DFT results

formula & symmetry & case & method & remark & result & experimental value \\
\hline
CuGePSe & R3m, No. 160 & in the unit cell of CuGePS & r2SCAN+SOC & - & density of states N(E) averaged over approximately EF ± 0.2 eV 0.117 states/eV per atom & - \\
InAgSe2 & P2/m, No. 10 & - & vdW-DF2 & - & density of states N(E) averaged over approximately EF ± 0.2 eV 0.097 states/eV per atom & - \\
Ti2PdNiZn2In2 & P-4m2, No. 115 & - & r2SCAN meta-GGA & - & cell volume per atom 15.7 Å3/atom & - \\
Zr2SSe2Te & Cm, No. 8 & uniaxial strain ∥ [010]: -0.5% & rVV10 & - & lowest q = 0 optical phonon frequency ν_opt (minus sign if imaginary) 60.70 cm^-1 & - \\
CsHg4P2As & P4/mmm, No. 123 & - & LDA (VWN) & - & calculated band-gap energy 0.00 eV & - \\
Ag4ICl3 & Pm-3m & - & GFN1-xTB (tight binding) & - & cell volume per atom 23.7 Å3/atom & - \\
ScCuCoGa & F-43m & on the lattice of ScIrCoGa & r2SCAN meta-GGA & - & lowest q = 0 optical phonon frequency ν_opt (minus sign if imaginary) 152.9 cm^-1 & - \\
La2LuAlO6 & R-3, No. 148 & - & PET-OMat-S (machine-learned potential) & - & second-order elastic constant C44 56.53 GPa; Poisson's ratio (Hill) 0.317; polycrystalline longitudinal sound velocity 5.702 km/s; isotropic aggregate VS 2.954 km/s; elastic-constant Debye temperature TD 419.7 K & - \\
ZrSn2S4Se2 & P3m1, No. 156 & external pressure of 3 GPa & PET-OMat-S+D3(BJ) (machine-learned potential) & without LO-TO splitting & highest optical phonon frequency at Γ 356 cm^-1 & - \\
Au2InGaTe4 & I-42m & - & WC & - & cell volume per atom 31.1 Å3/atom & - \\
ScGa2N3 & Imm2, No. 44 & - & HSE06+BSE & - & n at 589 nm including e–h interaction 2.522 & - \\
SrSnN2 & I-42d & - & PET-OMat-S+D3(BJ) (machine-learned potential) & doubtful: the cell is unstable against strain in DFT & second-order elastic constant C11 223.9 GPa; second-order elastic constant C12 59.15 GPa; second-order elastic constant C13 70.34 GPa; second-order elastic constant C33 71.71 GPa; second-order elastic constant C44 46.79 GPa & - \\
Zn2Sc2Zr & I4/mmm, No. 139 & - & DFT (PBEsol) & - & ρλ along the c-axis 20.29 10⁻¹⁶ Ω m² & - \\
Ga2Te3 & I41md & +1.5% biaxial strain in the (001) plane, other dimensions held & PET-MAD-S 1.6 (machine-learned potential) & - & strain-induced change in total energy 2.967 meV/atom; average in-plane stress (tensile positive) 0.869 GPa & - \\
Ca6SeTe5 & C2/m & - & DFT (PBEsol) & - & cell volume per atom 30.1 Å3/atom & - \\
ordered W2Al0.25Ga0.75 & Immm, No. 71 & - & PET-MAD-S 1.6 (machine-learned potential) & - & isotropic aggregate VS 2.642 km/s; elastic-constant Debye temperature TD 352.3 K & - \\
galena (PbS) & Fm-3m, No. 225 & - & PET-OMAD-S (machine-learned potential) & - & Hill shear modulus 25.23 GPa; polycrystalline Young's modulus (Hill) 65.36 GPa; second-order elastic constant C11 136.2 GPa; second-order elastic constant C12 11.69 GPa; second-order elastic constant C44 12.34 GPa; Poisson's ratio (Hill) 0.295 & shear modulus = 33 GPa (cubic, polycrystal, 293 K), Young's modulus = 83.3 GPa (galena), C11 = 127 GPa (galena, single crystal, 298 K), C12 = 28.9 GPa (galena, 298 K), C44 = 25 GPa (galena, single crystal, 298 K), Poisson's ratio = 0.28 (galena, isotropic mean value for mineral) \\
Nb3RuMo4 & P4/mmm, No. 123 & - & DFT (PBEsol) & - & lowest q = 0 optical phonon frequency ν_opt (minus sign if imaginary) 68.08 cm^-1 & - \\
AgTlSnCl5F & P1, No. 1 & - & DFT (PBEsol) & - & calculated band-gap energy 1.92 eV & - \\
Mn2OSe & I-42d, No. 122 & - & PET-OMat-S (machine-learned potential) & not the ground state & incompressibility 71 GPa & - \\
Be4ZnSe5 & I-4m2, No. 119 & - & DFT (PBEsol) & - & cell volume per atom 17.9 Å3/atom & - \\
Fe3Rh & Pm-3m & - & LDA+SOC & not the ground state & density of states N(E) averaged over approximately EF ± 0.2 eV 1.755 states/eV per atom; maximum local spin moment 2.360 μB; maximum on-site orbital magnetic moment (absolute value) 0.096 μB & - \\
Nb4Pt & R-3m, No. 166 & - & PET-OMat-S (machine-learned potential) & - & lowest q = 0 optical phonon frequency ν_opt (minus sign if imaginary) 104.4 cm^-1 & - \\
L12 TiPt3 & Pm-3m, No. 221 & - & DFT-LDA & - & density of states N(E) averaged over approximately EF ± 0.2 eV 0.436 states/eV per atom; Fermi velocity averaged over the Fermi surface 2.600 10⁵ m/s & - \\